* elementary step Ru(PF3)2* + * → Ru(PF3)* + PF3* on Ru(0001): harmonic transition-state theory on optB88-vdW//rev-vdW-DF2 (remark: the same calculation in rev-vdW-DF2 missed its lab check on barriers; a bond is so stretched that an adsorbate may be little more than its pieces; a ligand is bound by another atom than usual; an earlier saddle may be higher) base-10 logarithm of the per-site reverse rate constant in s⁻¹ at 300 °C and unit coverages 4.5
* dissociation of Nb(N(CH3)2)* into Nb* and N(CH3)2* on Si-terminated NbSi2(10-12): harmonic transition-state theory on r2SCAN+rVV10//rev-vdW-DF2 (remark: the same calculation in rev-vdW-DF2 missed its lab check on barriers; the surface itself rearranges) base-10 logarithm of the per-site reverse rate constant in s⁻¹ at 300 °C and unit coverages 3.1
* SiH3Cl* → SiH2Cl* + H* on F-precovered, Si-terminated tetragonal MoSi2(112) (14.5 F/nm²), 1.24 nm² cell: harmonic transition-state theory on rev-vdW-DF2 (remark: this method missed its lab check on clean surfaces' barriers; the surface itself rearranges; the layer rearranges into a higher form than its reference, and a lower one may exist; the layer has a lower arrangement that the search missed; may include a further rebuilding of the surface) base-10 logarithm of the per-site reverse rate constant in s⁻¹ at 300 °C and unit coverages 1.5
* HCl(ads) → Cl(ads) + H(ads) on Mo(110) at 8.0 nm⁻² N precoverage, 1.12 nm² cell: harmonic transition-state theory on RPBE//rev-vdW-DF2 base-10 logarithm of the per-site reverse rate constant in s⁻¹ at 300 °C and unit coverages 1.2
* splitting of chemisorbed CH3NCH into adsorbed CH2NCH and a hydrogen adatom on Si-terminated TaSi2(10-12): harmonic transition-state theory on optB88-vdW//rev-vdW-DF2 (remark: the same calculation in rev-vdW-DF2 missed its lab check on barriers; the surface itself rearranges) base-10 logarithm of the per-site reverse rate constant in s⁻¹ at 300 °C and unit coverages 1.6
* step in which surface-bound Al(N(CH3)2)3 and CoCl2 react to leave Al(N(CH3)2)3Cl and CoCl bound to the (110) face of CoAl terminated by aluminum and cobalt: harmonic transition-state theory on RPBE//rev-vdW-DF2 (remark: the program warned about an electronic state; the barrier may be far too high, as the path may not begin at the reactant's lowest pose) base-10 logarithm of the per-site reverse rate constant in s⁻¹ at 300 °C and unit coverages 1.8
* Al(CH3)3Cl* + Rh(PF3)2* → Rh(CH3)(PF3)2* + Al(CH3)2Cl* on Rh(211): harmonic transition-state theory on optB88-vdW//rev-vdW-DF2 (remark: the same calculation in rev-vdW-DF2 missed its lab check on barriers; only an estimate, as no saddle converged) base-10 logarithm of the per-site reverse rate constant in s⁻¹ at 300 °C and unit coverages -4.3
* reaction Al(CH3CH(CH2)CH3)2(Cp)* → Al(CH3CH(CH2)CH3)2* + (Cp)* on Al-terminated γ-TiAl(110): harmonic transition-state theory on RPBE//rev-vdW-DF2 (remark: no saddle was found on the path) base-10 logarithm of the per-site reverse rate constant in s⁻¹ at 300 °C and unit coverages 3.8, log10 of the reaction probability per incident gas molecule at 300 °C -14.5